Task: estimate the r2SCAN+rVV10 result for the band of the Si-O stretch of O bonded to Hf and Si (mixed with the Hf-O stretch of O bonded to Hf and Si; one mode per cell) at the reacting site after the step Hf(NEtMe)4 → Hf(NEtMe)3* + NEtMe* on clean α-quartz SiO2(0001), its surface capped by siloxane (Si-O-Si) bridges (simulation cell of 1.4 nm²) (remark: not checked against measurements; the product may have lower forms).
Answer: IR intensity per cell with the field normal to the surface 190 km/mol

Q: What does rev-vdW-DF2 give for the band of the antisymmetric deformation of SiH3 bonded to Ge (2 modes per cell) at the reacting site after the step SiH3CH3(g) → SiH3* + CH3* (at the two atoms of one dimer (bare Si and bare Ge)) on otherwise H-terminated Si(001)-2×1 (simulation cell of 2.4 nm²) (remark: not checked against measurements; the product may have lower forms)?
A: The IR intensity per cell with the field normal to the surface is 2.4 km/mol.

Q: What does PBEsol give for the band of the Si-N stretch of NH2 bonded to Si (3 modes per cell) at the reacting site before the step N-H* + Mo(NtBu)2(NMe2)2 → N-Mo(NtBu)2(NMe2)* + HNMe2 on β-Si3N4(0001) surface terminated with 6.0 NH2 and 6.0 NH per nm² (simulation cell of 1.5 nm²) (remark: not checked against measurements)?
A: The IR intensity per cell with the field normal to the surface is 54 km/mol.